formula & symmetry & system & functional & remark & result \\
\hline
HfZr$_2$Nb$_2$C$_2$N$_3$ & No. 44 & uniaxial strain ε = +1.6% along [100] & PBEsol & - & volume 11.6 Å3/atom \\
Ba$_2$ScNbO$_6$ & No. 123 & uniaxial strain ε = +3% along [110] & rev-vdW-DF2 & doubtful & conduction-band effective mass 0.44 m_0 \\
MoReS$_2$Te$_2$ & No. 156 & - & PBE+D3(BJ) & - & E$_{form}$ -0.35 eV/atom \\
CrFe2Co2Ni7 & P-4m2 & - & vdW-DF-cx & - & magnetic moment 1.03 Bohr magnetons per atom \\
In$_3$Ga$_2$P$_5$ & No. 160 & +1.5% [11$\bar{2}$0] uniaxial strain, lateral dimensions fixed & PET-OMat-S (machine-learned potential) & - & energy difference ΔE with respect to the unstrained lattice 1.858 meV atom⁻¹; σ (uniaxial, tension positive) 1.636 GPa \\
MgHgO2 & P3m1 & - & r2SCAN+D4 & doubtful: so small a gap may close between the k-points & computed VBM–CBM gap 0.07 eV \\
GaAlPSb & No. 25 & (010)-plane biaxial strain: -1% & PET-OMat-S+D3(BJ) (machine-learned potential) & - & volume 24.0 Å3/atom \\
BaCaLaAsO$_6$ & No. 216 & - & r2SCAN & doubtful & reciprocal of the direction-averaged inverse hole effective mass 1.681 m_0 \\
AuCuO & Cmme & - & PBE & - & volume 15.8 Å3/atom \\
potassium hexafluoromolybdate(III) & No. 225 & under 15 GPa pressure & vdW-DF-cx & - & magnetic moment 0.30 Bohr magnetons per atom \\
Ba$_4$PbSn$_5$O$_{15}$ & No. 123 & (001)-plane biaxial strain: +1% & PBE & - & ε$_{zz}$ (z normal to the (001) plane) -0.602 % \\
CaMn$_2$As$_2$ & No. 164 & (0001)-plane biaxial strain: +1% & PBE & - & volume 21.2 Å3/atom \\
EuFe$_2$PAs & No. 107 & uniaxial strain ε = -1.6% along [100] & PBE & - & maximum local spin moment 6.495 μ_B; energy difference ΔE with respect to the unstrained lattice 2.122 meV atom⁻¹; σ (uniaxial, tension positive) -2.656 GPa \\
TaNb3C4 & Cmmm & on the lattice of TaNb3N4 & LDA (VWN) & - & average DOS within approximately ±0.2 eV of the Fermi level 0.333 states/eV per atom \\
TiVO$_4$ & No. 8 & (010)-plane biaxial strain: -1.2% & MACE-MPA-0 (machine-learned potential) & - & energy difference ΔE with respect to the unstrained lattice 2.696 meV atom⁻¹; average in-plane normal stress (+ tensile, − compressive) -2.993 GPa \\
HfTiSe$_4$ & - & sheet, biaxially strained in plane by +2.25% & PBE & - & energy difference ΔE with respect to the unstrained lattice 7.789 meV atom⁻¹; average in-plane stress σ$_{2D}$ (+ tensile, − compressive) 1.557 N/m \\
WMoO$_6$ & No. 25 & uniaxial strain ε = +0.75% along [001] & LDA & - & volume 13.6 Å3/atom \\
In$_4$O$_4$SSe & No. 47 & (001)-plane biaxial strain: +2% & PET-MAD-S 1.6 (machine-learned potential) & - & energy difference ΔE with respect to the unstrained lattice 9.177 meV atom⁻¹; average in-plane normal stress (+ tensile, − compressive) 4.154 GPa \\
cobalt(III) fluoride & No. 167 & - & PBEsol & - & magnetic moment 0.73 Bohr magnetons per atom \\
Ge$_5$As$_3$ & No. 123 & P4/mmm atomic arrangement with 58% mixed pairs & PET-OMAD-S (machine-learned potential) & - & K$_0$ 78 GPa \\
Cr$_3$NiSb$_4$ & No. 164 & - & LAK & doubtful: it includes the strain energy of another functional's geometry & E$_{form}$ -0.04 eV/atom \\
La2BiF2Cl & P4mm & - & r2SCAN & without LO-TO splitting & highest phonon wavenumber at q = 0 (without LO–TO splitting) 277 cm⁻¹ \\
Gd$_3$AlB & No. 221 & with the lattice vectors of Gd$_3$AlC & PBE & - & average nearest-neighbor distance 2.674 Å; mean distance between the boron site and the 6 closest atoms 2.469 Å \\
LiAg$_7$ & No. 225 & - & LDA & - & average DOS within approximately ±0.2 eV of the Fermi level 0.276 states/eV per atom \\